First-principles data

Fe-Pt-Ni compound FePtNi₆ [Pmm2], -1.5% biaxial strain parallel to (001), zero out-of-plane strain by DFT-PBEsol → electronic density of states near the Fermi level (within about 0.2 eV) 1.260 states/eV per atom, spin polarisation near the Fermi level -71.62 %, highest spin magnetic moment among all atomic sites 2.944 μB
cadmium tin phosphide (CdSnP₂) [P3m1], uniaxially strained by +1.5% along [112̄0] by DFT-PBE → electronic density of states near the Fermi level (within about 0.2 eV) 0.136 states/eV per atom, E(ε) − E(0) 1.102 meV per atom, uniaxial stress (tension positive) 0.809 GPa
Sr2IrO4 [I4/mmm] by LAK → electronic density of states near the Fermi level (within about 0.2 eV) 0.503 states/eV per atom
ZrGeN₂ [P4/mmm] by DFT-PBE → electronic density of states near the Fermi level (within about 0.2 eV) 0.392 states/eV per atom, average band velocity magnitude at E_F 6.711 10⁵ m/s